Calculated properties

[DD-PBE0 on HSE06 geometries] β-SiC, W substituting for Si, 3C polytype, charge 0, spin 1, about Td symmetry, nucleus: C with 4 Si at 1.88 to 1.89 Å, 4.78 Å from the atom with the most spin, mean of 12 alike: isotropic ¹³C hyperfine coupling constant = 2.92 MHz, dipolar ¹³C hyperfine coupling constant T (A∥ = a_iso + 2T) = 0.28 MHz, N↑ − N↓ in the atom's Voronoi cell = 0.004 electrons
[PBEsol on HSE06 geometries] diamond (C), Ge-vacancy complex (V_C–Ge_C), charge 0, spin 1, about D3d symmetry, nucleus: C with 4 C at 1.53 to 1.55 Å, 2.44 Å from the atom with the most spin, mean of 12 alike: isotropic ¹³C hyperfine coupling constant = 3.91 MHz, dipolar ¹³C hyperfine coupling constant T (A∥ = a_iso + 2T) = 1.25 MHz, N↑ − N↓ in the atom's Voronoi cell = 0.017 electrons